La2TeO6 (No. 19), conduction electrons by HSE06+SOC => Seebeck coefficient at 300 K and a carrier concentration of 1e+18 cm⁻³ -435 μV K⁻¹, Seebeck coefficient at 300 K and a carrier concentration of 1e+19 cm⁻³ -242 μV K⁻¹, Seebeck coefficient at 300 K and a carrier concentration of 1e+20 cm⁻³ -85 μV K⁻¹, Seebeck coefficient at 300 K and a carrier concentration of 1e+21 cm⁻³ -11 μV K⁻¹
KSb2(PO4)(SO4)2 (P-1), holes by r²SCAN+SOC (remark: The holes are so heavy that they may hop rather than move in bands, which the calculation assumes) => Seebeck coefficient at 300 K and a carrier concentration of 1e+18 cm⁻³ 716 μV K⁻¹, Seebeck coefficient at 300 K and a carrier concentration of 1e+19 cm⁻³ 518 μV K⁻¹, Seebeck coefficient at 300 K and a carrier concentration of 1e+20 cm⁻³ 319 μV K⁻¹, Seebeck coefficient at 300 K and a carrier concentration of 1e+21 cm⁻³ 118 μV K⁻¹
β-BiB3O6, conduction electrons by r²SCAN+SOC (remark: The electrons are so heavy that they may hop rather than move in bands, which the calculation assumes) => Seebeck coefficient at 300 K and a carrier concentration of 1e+18 cm⁻³ -754 μV K⁻¹, Seebeck coefficient at 300 K and a carrier concentration of 1e+19 cm⁻³ -555 μV K⁻¹, Seebeck coefficient at 300 K and a carrier concentration of 1e+20 cm⁻³ -357 μV K⁻¹, Seebeck coefficient at 300 K and a carrier concentration of 1e+21 cm⁻³ -156 μV K⁻¹
SO3 (No. 14), positive charge carriers (holes) by r²SCAN+SOC => Seebeck coefficient at 300 K and a carrier concentration of 1e+18 cm⁻³ 686 μV K⁻¹, Seebeck coefficient at 300 K and a carrier concentration of 1e+19 cm⁻³ 488 μV K⁻¹, Seebeck coefficient at 300 K and a carrier concentration of 1e+20 cm⁻³ 293 μV K⁻¹, Seebeck coefficient at 300 K and a carrier concentration of 1e+21 cm⁻³ 120 μV K⁻¹
2H-GaCuO2, conduction electrons by r²SCAN+SOC => Seebeck coefficient at 300 K and a carrier concentration of 1e+18 cm⁻³ -404 μV K⁻¹, Seebeck coefficient at 300 K and a carrier concentration of 1e+19 cm⁻³ -212 μV K⁻¹, Seebeck coefficient at 300 K and a carrier concentration of 1e+20 cm⁻³ -66 μV K⁻¹
AuYGe (No. 186), positive charge carriers (holes) by r²SCAN+SOC (remark: The undoped crystal's own electrons and holes change the coefficient by 10 μV/K or more up to 10²⁰ per cm³ at 300 K, up to 10²⁰ at 600 K and up to 10²⁰ at 900 K, and the second set's often at heavier doping and lower temperature too. Those values, of which some even have their sign reversed, hang on the overlap, and on giving electrons and holes the same relaxation time. r2SCAN can close a real gap. HSE06 gives these bands no gap) => Seebeck coefficient at 300 K and a carrier concentration of 1e+18 cm⁻³ -28 μV K⁻¹, Seebeck coefficient at 300 K and a carrier concentration of 1e+19 cm⁻³ -27 μV K⁻¹, Seebeck coefficient at 300 K and a carrier concentration of 1e+20 cm⁻³ -10 μV K⁻¹, Seebeck coefficient at 300 K and a carrier concentration of 1e+21 cm⁻³ 14 μV K⁻¹
BiLu3O3 (No. 12), positive charge carriers (holes) by HSE06+SOC => Seebeck coefficient at 300 K and a carrier concentration of 1e+18 cm⁻³ 507 μV K⁻¹, Seebeck coefficient at 300 K and a carrier concentration of 1e+19 cm⁻³ 311 μV K⁻¹, Seebeck coefficient at 300 K and a carrier concentration of 1e+20 cm⁻³ 134 μV K⁻¹, Seebeck coefficient at 300 K and a carrier concentration of 1e+21 cm⁻³ 25 μV K⁻¹
TaY2LaO7 (No. 63), conduction electrons by r²SCAN+SOC => Seebeck coefficient at 300 K and a carrier concentration of 1e+18 cm⁻³ -620 μV K⁻¹, Seebeck coefficient at 300 K and a carrier concentration of 1e+19 cm⁻³ -423 μV K⁻¹, Seebeck coefficient at 300 K and a carrier concentration of 1e+20 cm⁻³ -236 μV K⁻¹, Seebeck coefficient at 300 K and a carrier concentration of 1e+21 cm⁻³ -71 μV K⁻¹
SnGe2Si (No. 122), positive charge carriers (holes) by r²SCAN+SOC (remark: The undoped crystal's own electrons and holes change the coefficient by 10 μV/K or more up to 10¹⁸ per cm³ at 600 K and up to 10¹⁹ at 900 K, and the second set's often at heavier doping and lower temperature too. Those values, of which some even have their sign reversed, hang on the gap, and on giving electrons and holes the same relaxation time. r2SCAN usually makes a gap too narrow. HSE06 gives these bands a gap of 0.92 eV) => Seebeck coefficient at 300 K and a carrier concentration of 1e+18 cm⁻³ 395 μV K⁻¹, Seebeck coefficient at 300 K and a carrier concentration of 1e+19 cm⁻³ 211 μV K⁻¹, Seebeck coefficient at 300 K and a carrier concentration of 1e+20 cm⁻³ 84 μV K⁻¹, Seebeck coefficient at 300 K and a carrier concentration of 1e+21 cm⁻³ 31 μV K⁻¹
AlBiTeO6 (No. 149), positive charge carriers (holes) by HSE06+SOC => Seebeck coefficient at 300 K and a carrier concentration of 1e+18 cm⁻³ 488 μV K⁻¹, Seebeck coefficient at 300 K and a carrier concentration of 1e+19 cm⁻³ 293 μV K⁻¹, Seebeck coefficient at 300 K and a carrier concentration of 1e+20 cm⁻³ 122 μV K⁻¹, Seebeck coefficient at 300 K and a carrier concentration of 1e+21 cm⁻³ 50 μV K⁻¹
RhLi4H5 (No. 139), conduction electrons by r²SCAN+SOC (remark: The undoped crystal's own electrons and holes change the coefficient by 10 μV/K or more up to 10²¹ per cm³ at 300 K, up to 10²¹ at 600 K and up to 10²¹ at 900 K, and the second set's often at heavier doping and lower temperature too. Those values hang on the overlap, and on giving electrons and holes the same relaxation time. r2SCAN can close a real gap) => Seebeck coefficient at 300 K and a carrier concentration of 1e+18 cm⁻³ -1 μV K⁻¹, Seebeck coefficient at 300 K and a carrier concentration of 1e+19 cm⁻³ -1 μV K⁻¹, Seebeck coefficient at 300 K and a carrier concentration of 1e+20 cm⁻³ -1 μV K⁻¹, Seebeck coefficient at 300 K and a carrier concentration of 1e+21 cm⁻³ -1 μV K⁻¹
MgS (No. 160), positive charge carriers (holes) by HSE06+SOC => Seebeck coefficient at 300 K and a carrier concentration of 1e+18 cm⁻³ 552 μV K⁻¹, Seebeck coefficient at 300 K and a carrier concentration of 1e+19 cm⁻³ 356 μV K⁻¹, Seebeck coefficient at 300 K and a carrier concentration of 1e+20 cm⁻³ 176 μV K⁻¹, Seebeck coefficient at 300 K and a carrier concentration of 1e+21 cm⁻³ 100 μV K⁻¹
ScSb3Te6 (No. 166), positive charge carriers (holes) by r²SCAN+SOC (remark: The undoped crystal's own electrons and holes change the coefficient by 10 μV/K or more up to 10¹⁸ per cm³ at 600 K and up to 10¹⁹ at 900 K, and the second set's often at heavier doping and lower temperature too. Those values, of which some even have their sign reversed, hang on the gap, and on giving electrons and holes the same relaxation time. r2SCAN usually makes a gap too narrow. HSE06 gives these bands a gap of 0.87 eV) => Seebeck coefficient at 300 K and a carrier concentration of 1e+18 cm⁻³ 522 μV K⁻¹, Seebeck coefficient at 300 K and a carrier concentration of 1e+19 cm⁻³ 329 μV K⁻¹, Seebeck coefficient at 300 K and a carrier concentration of 1e+20 cm⁻³ 172 μV K⁻¹, Seebeck coefficient at 300 K and a carrier concentration of 1e+21 cm⁻³ 57 μV K⁻¹
Ba(OH)Cl (Pnma), holes by HSE06+SOC => Seebeck coefficient at 300 K and a carrier concentration of 1e+18 cm⁻³ 690 μV K⁻¹, Seebeck coefficient at 300 K and a carrier concentration of 1e+19 cm⁻³ 492 μV K⁻¹, Seebeck coefficient at 300 K and a carrier concentration of 1e+20 cm⁻³ 300 μV K⁻¹, Seebeck coefficient at 300 K and a carrier concentration of 1e+21 cm⁻³ 125 μV K⁻¹
Ag3PO4 (No. 121), conduction electrons by r²SCAN+SOC (remark: The undoped crystal's own electrons and holes change the coefficient by 10 μV/K or more up to 10¹⁸ per cm³ at 600 K and up to 10¹⁹ at 900 K, and the second set's often at heavier doping and lower temperature too. Those values hang on the gap, and on giving electrons and holes the same relaxation time. r2SCAN usually makes a gap too narrow. HSE06 gives these bands a gap of 1.64 eV) => Seebeck coefficient at 300 K and a carrier concentration of 1e+18 cm⁻³ -375 μV K⁻¹, Seebeck coefficient at 300 K and a carrier concentration of 1e+19 cm⁻³ -187 μV K⁻¹, Seebeck coefficient at 300 K and a carrier concentration of 1e+20 cm⁻³ -56 μV K⁻¹
Na2Te (Fm-3m), holes by r²SCAN+SOC => Seebeck coefficient at 300 K and a carrier concentration of 1e+18 cm⁻³ 632 μV K⁻¹, Seebeck coefficient at 300 K and a carrier concentration of 1e+19 cm⁻³ 434 μV K⁻¹, Seebeck coefficient at 300 K and a carrier concentration of 1e+20 cm⁻³ 243 μV K⁻¹, Seebeck coefficient at 300 K and a carrier concentration of 1e+21 cm⁻³ 94 μV K⁻¹
InHg2CuS4 (No. 31), positive charge carriers (holes) by HSE06+SOC => Seebeck coefficient at 300 K and a carrier concentration of 1e+18 cm⁻³ 560 μV K⁻¹, Seebeck coefficient at 300 K and a carrier concentration of 1e+19 cm⁻³ 365 μV K⁻¹, Seebeck coefficient at 300 K and a carrier concentration of 1e+20 cm⁻³ 186 μV K⁻¹, Seebeck coefficient at 300 K and a carrier concentration of 1e+21 cm⁻³ 63 μV K⁻¹
TiAs2O7 (No. 15), positive charge carriers (holes) by r²SCAN+SOC => Seebeck coefficient at 300 K and a carrier concentration of 1e+18 cm⁻³ 683 μV K⁻¹, Seebeck coefficient at 300 K and a carrier concentration of 1e+19 cm⁻³ 485 μV K⁻¹, Seebeck coefficient at 300 K and a carrier concentration of 1e+20 cm⁻³ 289 μV K⁻¹, Seebeck coefficient at 300 K and a carrier concentration of 1e+21 cm⁻³ 114 μV K⁻¹
Ag3N5O6 (No. 36), positive charge carriers (holes) by r²SCAN+SOC => Seebeck coefficient at 300 K and a carrier concentration of 1e+18 cm⁻³ 696 μV K⁻¹, Seebeck coefficient at 300 K and a carrier concentration of 1e+19 cm⁻³ 498 μV K⁻¹, Seebeck coefficient at 300 K and a carrier concentration of 1e+20 cm⁻³ 303 μV K⁻¹, Seebeck coefficient at 300 K and a carrier concentration of 1e+21 cm⁻³ 122 μV K⁻¹
RhSO4F (No. 2), conduction electrons by r²SCAN+SOC => Seebeck coefficient at 300 K and a carrier concentration of 1e+18 cm⁻³ -714 μV K⁻¹, Seebeck coefficient at 300 K and a carrier concentration of 1e+19 cm⁻³ -516 μV K⁻¹, Seebeck coefficient at 300 K and a carrier concentration of 1e+20 cm⁻³ -321 μV K⁻¹, Seebeck coefficient at 300 K and a carrier concentration of 1e+21 cm⁻³ -146 μV K⁻¹
As2S5 (No. 43), positive charge carriers (holes) by HSE06+SOC => Seebeck coefficient at 300 K and a carrier concentration of 1e+18 cm⁻³ 622 μV K⁻¹, Seebeck coefficient at 300 K and a carrier concentration of 1e+19 cm⁻³ 424 μV K⁻¹, Seebeck coefficient at 300 K and a carrier concentration of 1e+20 cm⁻³ 231 μV K⁻¹, Seebeck coefficient at 300 K and a carrier concentration of 1e+21 cm⁻³ 80 μV K⁻¹
GaLuO3 (No. 194), positive charge carriers (holes) by HSE06+SOC => Seebeck coefficient at 300 K and a carrier concentration of 1e+18 cm⁻³ 574 μV K⁻¹, Seebeck coefficient at 300 K and a carrier concentration of 1e+19 cm⁻³ 378 μV K⁻¹, Seebeck coefficient at 300 K and a carrier concentration of 1e+20 cm⁻³ 193 μV K⁻¹, Seebeck coefficient at 300 K and a carrier concentration of 1e+21 cm⁻³ 65 μV K⁻¹
B8 MgTe, positive charge carriers (holes) by HSE06+SOC => Seebeck coefficient at 300 K and a carrier concentration of 1e+18 cm⁻³ 465 μV K⁻¹, Seebeck coefficient at 300 K and a carrier concentration of 1e+19 cm⁻³ 272 μV K⁻¹, Seebeck coefficient at 300 K and a carrier concentration of 1e+20 cm⁻³ 114 μV K⁻¹, Seebeck coefficient at 300 K and a carrier concentration of 1e+21 cm⁻³ 39 μV K⁻¹
ZnBe3O4 (I-42m), holes by r²SCAN+SOC => Seebeck coefficient at 300 K and a carrier concentration of 1e+18 cm⁻³ 676 μV K⁻¹, Seebeck coefficient at 300 K and a carrier concentration of 1e+19 cm⁻³ 478 μV K⁻¹, Seebeck coefficient at 300 K and a carrier concentration of 1e+20 cm⁻³ 284 μV K⁻¹, Seebeck coefficient at 300 K and a carrier concentration of 1e+21 cm⁻³ 124 μV K⁻¹